DFT results

When BaPdSi3 (#107) (structure optimized with r2SCAN) is calculated with HSE06 + Boltzmann transport with a constant mean free path (remark: the same calculation in r2SCAN missed its lab check), the apparent carrier density from the size of the mean Hall coefficient at 295 K is 16.3 ×10²² cm⁻³ and the Hall mobility at 295 K per nm of mean free path is 0.249 cm²/(V s).

We ran LAK + Boltzmann transport with a constant mean free path on TaNi3 (#59) (r²SCAN meta-GGA geometry, axes labelled b, c, a from longest to shortest) (remark: the same calculation in r2SCAN missed its lab check; so anisotropic that a polycrystal's value can lie far from the mean) and found that its apparent carrier density from the size of the mean Hall coefficient at 295 K is 5.97 ×10²² cm⁻³ and its Hall mobility at 295 K per nm of mean free path is 0.757 cm²/(V s).

When CrB-type SrGe (Cmcm) (r2SCAN structure, axes c < a < b) is calculated with PBEsol + Boltzmann transport with a constant mean free path (remark: the same calculation in r2SCAN missed its lab check; so anisotropic that a polycrystal's value can lie far from the mean), the apparent carrier density from the size of the mean Hall coefficient at 295 K is 0.741 ×10²² cm⁻³ and the Hall mobility at 295 K per nm of mean free path is 2.46 cm²/(V s).

We ran LAK + Boltzmann transport with a constant mean free path on LaPd5 (P6/mmm) (r2SCAN structure) (remark: the same calculation in r2SCAN missed its lab check) and found that its apparent carrier density from the size of the mean Hall coefficient at 295 K is 2.98 ×10²² cm⁻³ and its Hall mobility at 295 K per nm of mean free path is 1.74 cm²/(V s).

When MnP-type PdGe (Pnma) (r2SCAN structure, axes b < a < c) is calculated with r2SCAN + Boltzmann transport with a constant mean free path (remark: this method missed its lab check; the bands' parts of the mean Hall coefficient nearly cancel, so unequal scattering could change even its sign), the apparent carrier density from the size of the mean Hall coefficient at 295 K is 5.19 ×10²² cm⁻³ and the Hall mobility at 295 K per nm of mean free path is 0.790 cm²/(V s).

We ran PBEsol + Boltzmann transport with a constant mean free path on Sc2Pt (#62) (r²SCAN meta-GGA geometry, axes labelled c, a, b from longest to shortest) (remark: the same calculation in r2SCAN missed its lab check; so anisotropic that a polycrystal's value can lie far from the mean) and found that its apparent carrier density from the size of the mean Hall coefficient at 295 K is 9.17 ×10²² cm⁻³ and its Hall mobility at 295 K per nm of mean free path is 0.329 cm²/(V s).

When BiPd2O4 (#2) (crystal structure from r²SCAN, cell edges a, b, c in order of increasing length) is calculated with r2SCAN+SOC + Boltzmann transport with a constant mean free path (remark: the same calculation in r2SCAN missed its lab check; it has a gap, or nearly one, in some functional, so may be no metal; so anisotropic that a polycrystal's value can lie far from the mean), the apparent carrier density from the size of the mean Hall coefficient at 295 K is 0.260 ×10²² cm⁻³ and the Hall mobility at 295 K per nm of mean free path is 3.71 cm²/(V s).

When Ca5Pd2 (#15) (relaxed using the r2SCAN functional, b the shortest axis and a the longest) is calculated with r2SCAN + Boltzmann transport with a constant mean free path (remark: this method missed its lab check; the bands' parts of the mean Hall coefficient nearly cancel, so unequal scattering could change even its sign), the apparent carrier density from the size of the mean Hall coefficient at 295 K is 1.76 ×10²² cm⁻³ and the Hall mobility at 295 K per nm of mean free path is 1.33 cm²/(V s).

We ran HSE06 + Boltzmann transport with a constant mean free path on YPdZn (#189) (structure optimized with r2SCAN) (remark: the same calculation in r2SCAN missed its lab check; so anisotropic that a polycrystal's value can lie far from the mean) and found that its apparent carrier density from the size of the mean Hall coefficient at 295 K is 4.58 ×10²² cm⁻³ and its Hall mobility at 295 K per nm of mean free path is 0.924 cm²/(V s).

We ran r2SCAN + Boltzmann transport with a constant mean free path on La2Au (#62) (r²SCAN meta-GGA geometry, axes labelled c, a, b from longest to shortest) (remark: this method missed its lab check; so anisotropic that a polycrystal's value can lie far from the mean) and found that its apparent carrier density from the size of the mean Hall coefficient at 295 K is 2.76 ×10²² cm⁻³ and its Hall mobility at 295 K per nm of mean free path is 1.09 cm²/(V s).

When CaNiN (#131) (structure optimized with r2SCAN) is calculated with PBEsol + Boltzmann transport with a constant mean free path (remark: the same calculation in r2SCAN missed its lab check; so anisotropic that a polycrystal's value can lie far from the mean; numerically unsure, as it hardly conducts in one direction), the apparent carrier density from the size of the mean Hall coefficient at 295 K is 2.76 ×10²² cm⁻³.

When CaPtSi (P21/c) (r2SCAN structure, axes b < a < c) is calculated with HSE06 + Boltzmann transport with a constant mean free path (remark: the same calculation in r2SCAN missed its lab check), the apparent carrier density from the size of the mean Hall coefficient at 295 K is 1.43 ×10²² cm⁻³ and the Hall mobility at 295 K per nm of mean free path is 1.09 cm²/(V s).